DFT results

Calculations on Ag2Se (#225) (+2.4% biaxial strain in (001), no Poisson relaxation) with DFT-PBE yield a calculated E_g of 0.0 eV. Experiment gives unstrained Ag2Se (phase not stated) a band gap of 0.15 eV (298 K, direct).

With Stillinger-Weber (force field), we obtain for an atomically thin sheet of MoSSe (both in-plane lattice constants changed by +3%) an E_strained − E_unstrained of 20.26 meV per atom and a mean in-plane 2D stress (positive = tensile) of 3.362 N/m.

Calculations on Sn2CGe (#115) with DFT-r2SCAN yield a V/N of 22 A^3/atom.

Calculations on ferroelectric NaNO2 (+1% strain applied along the [010] axis) with DFT-PBE yield an electron band mass of 3.14 m₀.